First-principles data

Al1 Sn3 Ta2 (Fmm2, #42) by LDA (remark: doubtful: it includes the strain energy of another functional's geometry) → energy relative to the composition-weighted average of TaSn₂ and TaAl₂ in their I4/mcm forms 44.62 meV atom⁻¹
Al1 Sn1 Ta1 (Imma, #74) by PET-OMat-S (machine-learned potential) (remark: doubtful: the cell and its end members may not have kept one structure) → energy relative to the composition-weighted average of TaSn₂ and TaAl₂ in their I4/mcm forms 43.34 meV atom⁻¹